LaMn$_2$Rh in Ama2, orthorhombic
functional: PBE
maximum local spin moment: 3.310 μB